With HSE06 hybrid DFT, we obtain for PtS2Br6 in P-1 a calculated least direct gap of 2.73 eV. When ScCu3S3 (trigonal, P-3) is measured, the band gap is 1.86 eV (thermal gap from conductivity). With HSE06 hybrid DFT, we obtain for ScCu3S3 in R-3 a calculated least direct gap of 2.33 eV, a density of 4.75 g/cm³ and an energy above competing phases of 8 meV/atom. Calculations on Cs2HfF6 in Fm-3m with HSEsol yield a calculated least direct gap of 9.44 eV, a density of 4.76 g/cm³ and an energy above competing phases of 27 meV/atom. Calculations on RuNi2Se6 in Pbca with r2SCAN meta-GGA yield a calculated least direct gap of 0.34 eV. With r2SCAN meta-GGA, we obtain for CuVO4 in C2/c a calculated least direct gap of 0.85 eV. With r2SCAN+U, we obtain for Mo2FeO7 in P-1 a calculated least direct gap of 1.71 eV. Calculations on IrTeCl in P6_3mc with HSE06 hybrid DFT yield a calculated least direct gap of 2.61 eV. With HSE06 hybrid DFT, we obtain for Ca2CdSnS4 in Pmmm a calculated least direct gap of 1.71 eV. Calculations on FeAgF4 in R-3 with r2SCAN meta-GGA yield a calculated least direct gap of 1.41 eV. With HSE06 hybrid DFT, we obtain for SrAg2SiS4 in I-42m a calculated least direct gap of 2.40 eV. With HSE06 hybrid DFT, we obtain for CuBa2SbO6 in Fm-3m a calculated least direct gap of 1.07 eV. Calculations on Zn2Mn2LiP3 in P3m1 with HSE06 hybrid DFT yield a calculated least direct gap of 2.20 eV.